Computed values

When cubic Gd₆Ga₂CO (Fm3̄m) is calculated with MACE-MPA-0 (machine-learned potential), the Debye temperature from elastic constants is 269.0 K.
When orthorhombic PbMg₃SSe₃ (Pmm2) is calculated with r2SCAN (remark: without LO-TO splitting), the highest optical phonon frequency at Γ is 313 cm⁻¹.